[BEEF-vdW] CoAl3(0001) surface (space group P63/mmc, hexagonal), film 15.0 angstroms in thickness: surface formation energy = 1.67 J/m2
[PET-OMAD-S+D3(BJ) (machine-learned potential)] Rb2ZrCl4Br2(010) surface (space group C2/m, monoclinic), film 3.6 angstroms in thickness (remark: doubtful): surface formation energy = 0.22 J/m2
[LDA] Pd5Sn(010) surface (space group Cmmm, orthorhombic), film 11.4 angstroms in thickness (remark: doubtful: it includes the strain energy of another functional's geometry): surface formation energy = 2.03 J/m2
[HSE12] Ti4SnBiN2(11-20) surface (space group P-6m2, hexagonal), film 4.8 angstroms in thickness (remark: doubtful: it includes the strain energy of another functional's geometry): surface formation energy = 1.34 J/m2